DFT results

Formula	Symmetry	System	Method	Remark	Specific surface energy [J/m²]
wurtzite HgSe (11-20)	-	6.5 Å thin film	GGA-PBE	doubtful: it includes the strain energy of another functional's geometry	0.10
Ni3Al4 (001)	C2/m, #12	9.1 Å thin film	GGA-PBEsol	-	1.63
Au3CuSn4 (100)	C2/m, #12	5.4 Å thin film	PET-OMAD-S (machine-learned potential)	-	0.97
CuZn (11-20)	R-3m, #166	7.9 Å thin film	GGA-PBEsol	-	1.50
Sr2H3I (11-20)	P-3m1, #164	4.2 Å thin film	r²SCAN	doubtful: it includes the strain energy of another functional's geometry	0.42
WGeSi (010)	Cmmm, #65	4.0 Å thin film	PET-MAD-S 1.6 (machine-learned potential)	-	1.65
CdZn2Se3 (10-10)	P63mc, #186	7.1 Å thin film	MACE-MPA-0+D3(BJ) (machine-learned potential)	-	0.43
CoCu (100)	C2/m, #12	8.1 Å thin film	GGA-PBEsol	-	2.04
TaVO5 (100)	Pmn21, #31	9.4 Å thin film	PET-MAD-S 1.6 (machine-learned potential)	-	0.67
Be3Mn	Pm-3m	(111) surface, 11.2 Å film	MACE-MPA-0 (machine-learned potential)	-	2.24
rock-salt PbSe (110)	-	19.8 Å thin film	CHGNet 0.3.0 (machine-learned potential)	-	0.17
ordered Sn0.25Si0.75C (11-20)	P3m1, #156	8.0 Å thin film	PET-OMAD-S (machine-learned potential)	-	2.09